Simulation summary

According to r²SCAN+rVV10, C7H7ClN2 in Cc has an electron mass (at 9° from c) of 1.1 m_e, an electron mass (at 9° from the normal to the bc plane) of 3.2 m_e and an electron mass (along b) of 17 m_e. According to r²SCAN+rVV10, C10H11NO3S in P-1 has an electron mass (at 18° from a) of 2.6 m_e, an electron mass (at 9° from [01−1]) of 4.0 m_e and an electron mass (at 13° from [111]) of 6.2 m_e. At the r²SCAN+rVV10 level, Fr2GaCl5 in I4mm shows an electron mass (in the ab plane) of 0.60 m_e and an electron mass (along c) of 0.86 m_e. At the r²SCAN+rVV10 level, ZnGeF4 in C2/c shows an electron mass (at 2° from c) of 0.49 m_e, an electron mass (along b) of 0.62 m_e and an electron mass (at 2° from the normal to the bc plane) of 1.0 m_e. At the r²SCAN level, BeAgKF5 in C2/c shows an electron mass (along c) of 1.2 m_e, an electron mass (along b) of 32 m_e and an electron mass (normal to the bc plane) of 42 m_e. According to r²SCAN, PbInO(AsO4) in C2/c has an electron mass (at 10° from a) of 0.81 m_e, an electron mass (at 10° from the normal to the ab plane) of 1.4 m_e and an electron mass (along b) of 1.8 m_e. At the r²SCAN level, ZnLiRbSe2 in I-4m2 shows an electron mass (in the ab plane) of 0.22 m_e and an electron mass (along c) of 0.26 m_e. At the r²SCAN+rVV10 level, C10H16FeN6O2 in Cc shows an electron mass (along a) of 2.7 m_e and an electron mass (along b) of 5.6 m_e.